crystal; space group; case; theory; remark; result
wurtzite gallium(III) nitride; -; antimony atom occupying a nitrogen lattice site (Sb_{N}), net spin 2 μB at charge +2 and 1 μB at charge +1; HISS; "the spin is unsure; such barriers missed their lab check, and real ones can be far lower"; Marcus capture barrier (hole capture at charge +1) 0.02 eV
alpha-quartz SiO2; P3221; Be on Si's site, net spin 1 μB at charge -1 and 0 μB at charge -2; HSE06; "other motions may carry the capture; the carrier moves to other atoms on the way, and a lower barrier may exist; such barriers missed their lab check, and real ones can be far lower"; Marcus capture barrier (hole capture at charge -2) 0.91 eV
c-elemental silicon; -; interstitial hydrogen (Hᵢ), net spin 0 μB at charge +1 and 1 μB at charge 0; DD-r2SCAN; "one charge is never the lowest (negative U); such barriers missed their lab check, and real ones can be far lower"; Marcus capture barrier (electron capture at charge +1) 0.28 eV
indium gallium zinc oxide; #10; zinc–hydrogen complex (Zn_{Ga}–Hᵢ), with its cations ordered, net spin 1 μB at charge +1 and 0 μB at charge 0; DD-r2SCAN; "from an extrapolated curve; such barriers missed their lab check, and real ones can be far lower"; "Marcus capture barrier (electron capture at charge +1) 1.16 eV; classical capture barrier from the configuration-coordinate curves (hole capture at charge 0) 0.01 eV; Marcus capture barrier (hole capture at charge 0) 0.02 eV"
beta-trisilicon tetranitride; #176; germanium atom occupying a nitrogen lattice site (Ge_{N}), on the N site with 3 Si neighbours at a mean 1.74 Å, net spin 1 μB at charge 0 and 0 μB at charge -1, in a metastable form at charge 0; DD-r2SCAN; "one charge is never the lowest (negative U); it has rearranged away from the named sites; other motions may carry the capture; one vibration describes it poorly; such barriers missed their lab check, and real ones can be far lower"; Marcus capture barrier (hole capture at charge -1) 0.71 eV
monoclinic hafnium dioxide; #14; hydrogen–nitrogen complex (Hᵢ–Nᵢ), net spin 0 μB at charge 0 and 1 μB at charge -1; HISS; "a lower electronic state was found; one charge is never the lowest (negative U); the host also self-traps holes; from an extrapolated curve; such barriers missed their lab check, and real ones can be far lower"; Marcus capture barrier (hole capture at charge -1) 0.05 eV
α-germanium; -; antimony–vacancy complex (Sb_{Ge}–V_{Ge}), net spin 1 μB at charge 0 and 2 μB at charge -1; HISS; "the spin is unsure; the carrier changes its orbital on the way; such barriers missed their lab check, and real ones can be far lower"; "Marcus capture barrier (electron capture at charge 0) 1.00 eV; Marcus capture barrier (hole capture at charge -1) 0.09 eV"
monoclinic zirconium oxide; -; interstitial fluorine (Fᵢ), net spin 2 μB at charge +1 and 1 μB at charge 0, in a metastable form at charge +1; DD-r2SCAN; "the same atoms are lower as another defect; the carrier changes its orbital on the way; the host also self-traps holes; such barriers missed their lab check, and real ones can be far lower"; Marcus capture barrier (hole capture at charge 0) 0.03 eV